Calculated properties

We ran HSE06 on Ag substituting for Si in 4H-CSi (P6₃mc, no. 186) (4H, Si(h) site, charge state -1, 2 unpaired electrons) (remark: rough, as its electronic state depends on the k-points; the force constants are rough) and found that its stretching force constant between Ag and C (the nearest C) is 8.4 eV/Å² and its stretching force constant between Ag and C (the 2nd to 4th nearest C) is 6.7 eV/Å².